(2×1) Si(001) with H termination everywhere else, band of the Si-C stretch of CH bonded to C and Si (mixed with the motion of the slab's own bonds; 2 modes per cell) at the reacting site after the step C2H2(g) → C2H2* (at the two atoms of one dimer (bare Si and bare Si)), computational cell 2.4 nm² in area / PBEsol (remark: the product may have lower forms) / avg. bond length (stretching bonds) 1.901 Å
β-phase Si3N4 (0001) surface with areal densities of 6.0 NH2/nm² and 6.0 NH/nm², band of the Si-N stretch of NH bonded to Hf and Si (mixed with the motion of the slab's own bonds; one mode per cell) at the reacting site after the step N-H* + Hf(NMe2)4 → N-Hf(NMe2)3* + HNMe2, computational cell 1.5 nm² in area / rev-vdW-DF2 (remark: the product may have lower forms) / avg. bond length (stretching bonds) 1.714 Å
Q³ α-cristobalite SiO2(101) surface (4.9 SiOH nm⁻²), band of the O-H stretch of OH bonded to Si (one mode per cell) at the reacting site after the step O-HfCl3* + N2H4 → O-HfCl2(NHNH2)* + HCl (earlier: HfCl4 binds at O-H and loses Cl as HCl), computational cell 1.6 nm² in area / PBEsol (remark: the product may have lower forms) / avg. bond length (stretching bonds) 0.976 Å
fluorinated monoclinic HfO2(-111), with 18.3 F per nm², band of the antisymmetric Hf-F stretch of F bonded to three Hf (mixed with the Hf-F stretch of F bonded to two Hf; 3 modes per cell), computational cell 1.3 nm² in area / rev-vdW-DF2 / avg. bond length (stretching bonds) 2.184 Å
hydroxylated α-Al2O3(0001), with 15.3 bridging OH per nm², band of the symmetric Mo-F stretch of F bonded to Mo (mixed with the Al-O stretch of OH bonded to two Al; bend of OH bonded to two Al; one mode per cell) at the reacting site after the step O-H* + MoF6 → O-MoF5* + HF, 1.4 nm² cell / PBEsol (remark: the product may have lower forms) / avg. bond length (stretching bonds) 1.866 Å